Computed values

formula, system, method, remark, quadrupole coupling C_Q of ¹¹⁵In [MHz]
amorphous InGaZnO4 of low density (4.75 g/cm³), "In atom (bonded to 5 O; 3.79 Å from the defect) at interstitial H (charge -1; as H on metal; nearest metals Ga at 1.6 Å, In at 2.6 Å, Zn at 2.7 Å, In at 3.4 Å and Ga at 3.6 Å)", LAK on r²SCAN geometries, "such values missed their lab check, which had only other elements; a learned potential made the glass; usually not the lowest form at this charge", 315